Calculated properties

Task: estimate the HSE06 (partly with r2SCAN force constants) + T-matrix and Boltzmann transport result for a Zr_Zn center in ZnInGaO4 [R3m, No. 160] (modeled as ordered, 1 x 10^20 defects per cm^3 of charge +2, ignoring phonon scattering by free carriers, mean over all directions) (remark: the same calculation in r2SCAN missed its lab check on dopants that give free carriers; the defect's scattering is probably a little low; the real, disordered material conducts heat much less well).
Answer: LTC at room temperature with the defect modelled solely by changes in interatomic force constants 22.7 W m-1 K-1

Q: What does PBEsol (partly with r2SCAN force constants) + T-matrix and Boltzmann transport give for B on As's site in zinc-blende GaAs [F-43m] (charge -2, no free-carrier scattering, 1e20 defects/cm³) (remark: the same calculation in r2SCAN missed its lab check on dopants that give free carriers; the defect's scattering is probably a little low)?
A: The LTC at room temperature with the defect modelled solely by changes in interatomic force constants is 30.0 W m-1 K-1.

Task: estimate the r2SCAN + T-matrix and Boltzmann transport result for O on C's site in C [Fd-3m] (charge -2, no free-carrier scattering, 1e20 defects/cm³) (remark: this method missed its lab check on dopants that give free carriers).
Answer: LTC at room temperature with the defect modelled solely by its mass difference ΔM 1990 W m-1 K-1 and LTC at room temperature with the defect modelled solely by changes in interatomic force constants 696 W m-1 K-1

Q: What does PBEsol (partly with r2SCAN force constants) + T-matrix and Boltzmann transport give for Sn on Al's site in wurtzite AlN [P63mc] (charge -1, no free-carrier scattering, 1e20 defects/cm³) (remark: the same calculation in r2SCAN missed its lab check on dopants that give free carriers; the defect's scattering is probably a little low)?
A: The 300 K lattice thermal conductivity k⊥c is 85.0 W m-1 K-1 and the c-axis lattice thermal conductivity κL at room temperature is 90.8 W m-1 K-1.

Q: What does r2SCAN + T-matrix and Boltzmann transport give for Fe on C's site in 4H-SiC [P63mc] (4H polytype, quasi-cubic (k) C site, charge +2, 2 unpaired electrons, Fe relaxed off the site, no free-carrier scattering, 1e20 defects/cm³, averaged over directions) (remark: this method missed its lab check on dopants that give free carriers; the defect's scattering is probably a little low; leaves out scattering by the defect's spin or reorientation; may not be converged in the phonon mesh)?
A: The LTC at room temperature with the defect modelled solely by changes in interatomic force constants is 211 W m-1 K-1.

Task: estimate the HSE06 (partly with r2SCAN force constants) + T-matrix and Boltzmann transport result for a Fe_i center in beta-Ga2O3 [C2/m, No. 12] (q = +1, S = 3/2, n_def = 1×10²⁰ cm⁻³, without phonon–carrier scattering, orientational average) (remark: the same calculation in r2SCAN missed its lab check on dopants that give free carriers; the defect's scattering is probably a little low; leaves out scattering by the defect's spin or reorientation; rough, as an atom is too loosely held to be harmonic).
Answer: κ_lat at room temperature with boundary scattering (L = 20 nm) 4.82 W m-1 K-1, κ_lat at room temperature with boundary scattering (L = 100 nm) 7.15 W m-1 K-1 and κ_lat at room temperature with boundary scattering (L = 1000 nm) 10.2 W m-1 K-1

Task: estimate the PBEsol (partly with r2SCAN force constants) + T-matrix and Boltzmann transport result for a Zr_Al center in corundum (Al2O3) (charge state +1, free-carrier scattering neglected, defect concentration 1 × 10²⁰ cm⁻³) (remark: the same calculation in r2SCAN missed its lab check on dopants that give free carriers; the defect's scattering is probably a little low).
Answer: 300 K lattice thermal conductivity k⊥c 26.9 W m-1 K-1 and c-axis lattice thermal conductivity κL at room temperature 26.5 W m-1 K-1

Q: What does PBEsol (partly with r2SCAN force constants) + T-matrix and Boltzmann transport give for a K_Ga center in wurtzite GaN (-2 charge state, excluding phonon scattering by free carriers, isotropic average) (remark: the same calculation in r2SCAN missed its lab check on dopants that give free carriers; the defect's scattering is probably a little low)?
A: The lattice heat conductivity for 1 × 10¹⁷ defects per cubic centimetre at room temperature is 224 W m-1 K-1, the lattice thermal conductivity (LTC) with 1 × 10^18 defects/cm^3 at room temperature is 218 W m-1 K-1, the phononic thermal conductivity at room temperature with 1 × 10¹⁹ defects per cubic centimetre is 181 W m-1 K-1, the phonon thermal conductivity at room temperature and a defect density of 1 × 10²⁰ cm⁻³ is 91.1 W m-1 K-1 and the kL (300 K, defect conc. 1e21 cm⁻³) is 29.1 W m-1 K-1.

Q: What does PBEsol (partly with r2SCAN force constants) + T-matrix and Boltzmann transport give for B on In's site in bixbyite In2O3 [Ia-3] (C2-symmetric In site, neutral, B relaxed off the site, like an interstitial beside a vacancy) (remark: the same calculation in r2SCAN missed its lab check)?
A: The lattice heat conductivity for 1 × 10¹⁷ defects per cubic centimetre at room temperature is 12.8 W m-1 K-1, the lattice thermal conductivity (LTC) with 1 × 10^18 defects/cm^3 at room temperature is 12.7 W m-1 K-1, the phononic thermal conductivity at room temperature with 1 × 10¹⁹ defects per cubic centimetre is 12.0 W m-1 K-1 and the phonon thermal conductivity at room temperature and a defect density of 1 × 10²⁰ cm⁻³ is 8.70 W m-1 K-1.

Task: estimate the HSE06 (partly with r2SCAN force constants) + T-matrix and Boltzmann transport result for a P_Al center in B3 AlAs (electrically neutral, 1x10^20 defects/cc) (remark: the same calculation in r2SCAN missed its lab check; from a small supercell, whose images affect the defect strongly; the force constants are rough).
Answer: LTC at room temperature with the defect modelled solely by its mass difference ΔM 99.2 W m-1 K-1 and LTC at room temperature with the defect modelled solely by changes in interatomic force constants 25.1 W m-1 K-1

Q: What does r2SCAN + T-matrix and Boltzmann transport give for an Y_Mg center in MgO [Fm-3m, No. 225] (charge state +1, free-carrier scattering neglected, defect concentration 1 × 10²⁰ cm⁻³) (remark: this method missed its lab check on dopants that give free carriers; the defect's scattering is probably a little low)?
A: The κ_lat at room temperature with boundary scattering (L = 20 nm) is 16.0 W m-1 K-1, the κ_lat at room temperature with boundary scattering (L = 100 nm) is 24.2 W m-1 K-1 and the κ_lat at room temperature with boundary scattering (L = 1000 nm) is 32.0 W m-1 K-1.

Task: estimate the PBEsol (partly with r2SCAN force constants) + T-matrix and Boltzmann transport result for an As_O center in wurtzite ZnO [P6_3mc, No. 186] (charge state -1, free-carrier scattering neglected, defect concentration 1 × 10²⁰ cm⁻³, directionally averaged) (remark: the same calculation in r2SCAN missed its lab check on dopants that give free carriers; the defect's scattering is probably a little low).
Answer: κ_lat at room temperature with boundary scattering (L = 20 nm) 8.12 W m-1 K-1, κ_lat at room temperature with boundary scattering (L = 100 nm) 13.6 W m-1 K-1 and κ_lat at room temperature with boundary scattering (L = 1000 nm) 19.5 W m-1 K-1